Calculated properties

a free-standing (100) film of 6 cation layers cut from antipolar orthorhombic (Pbca) Hf0.5Zr0.5O2, indexed on a 10.0 × 5.2 × 5.1 Å cell, Hf and Zr in alternate planes, with 2 × (O replaced by 2 F) on each face per 27 Å² cell | HSE06 on r2SCAN+rVV10 geometries (remark: this method missed its lab check; the k-mesh can miss a band edge) | depth of the bulk valence band maximum below the average of the two surface vacuum levels: 8.75 eV
unsupported (001) nanosheet comprising 12 cationic layers of orthorhombic Pca21-ZrO$_2$, c-axis polarization, per 27 Å² cell: 1 extra OH⁻ on the positive side, 1 extra H⁺ on the negative side | r2SCAN+rVV10 (remark: not checked against measurements; sensitive to the arrangement of H; the k-mesh can miss a band edge) | ionization potential of the positively poled surface: 6.81 eV | ionization energy of the negative polar surface: 6.44 eV | χ (P⁺ surface): 2.78 eV | EA (negative polar face): 2.42 eV | calculated E$_{gap}$ (counting any surface states): 4.0 eV